clean Ru(0001) compared with amorphous SiO2 with an OH density of 4.1 nm⁻², initial uptake of (ethylcyclopentadienyl)(pyrrolyl)ruthenium after the inhibitor acetylacetone (enol) (100 Pa; a layer with a one-molecule gap in each cell wherever it stays), gas-phase precursor at a pressure of 10 Pa; transition-state theory on optB88-vdW//r2SCAN+rVV10 (no better than guessing on published processes) (remark: r2SCAN+rVV10 missed its lab check on sticking probabilities; first steps on ideal surfaces, not a film's selectivity; one patch of a glass that a learned potential made; the limits are for a further step that takes 1 s or no time; the slab has a lower form; this approach missed its lab check on selectivity; uptake on Ru(0001) is rough; uptake on SiO2 is rough); lower bound on log10 of the ratio of uptake rates, Ru(0001) to SiO2, at 250 °C: -1.4; lower bound on log10 of the ratio of uptake rates, Ru(0001) to SiO2, at 350 °C: -1.8; orders of magnitude by which uptake on Ru(0001) is faster than on SiO2 at 250 °C, upper limit: 2.4; orders of magnitude by which uptake on Ru(0001) is faster than on SiO2 at 350 °C, upper limit: 2.1